First-principles data

Formula & Symmetry & Method & Shear elastic modulus [GPa] & Young modulus [GPa] \\
\hline
WNiB2 & Pnma & r2SCAN & 169.2 & 433 \\